First-principles data

Ca3 Pt1 Zn8 (R-3m), In at the Zn position (In_{Zn}) (6-fold site), 1 out of 32 / r2SCAN meta-GGA / electronic DOS in a window of about ±0.4 eV centered on the Fermi energy: 0.392 states/eV per atom
Cu1 Rh4 Zn3 (I4/mmm), neutral Rh antisite on the Cu site (Rh_{Cu}), periodic cell with 32 atoms / SOGGA / electronic DOS in a window of about ±0.4 eV centered on the Fermi energy: 1.061 states/eV per atom
N6 Nb1 Ti2 Zr3 (P3m1), vanadium at the Nb position, 1 out of 4 / HSE06 hybrid DFT / electronic DOS in a window of about ±0.4 eV centered on the Fermi energy: 0.290 states/eV per atom / spin polarization near the Fermi level: -2.32 % / total magnetization of the cell: 1.099 Bohr magnetons / maximum site-projected spin moment: 1.940 Bohr magnetons
C1 Ni6 Zn2 (Fm-3m) / vdW-DF3-opt1 / electronic DOS in a window of about ±0.4 eV centered on the Fermi energy: 0.473 states/eV per atom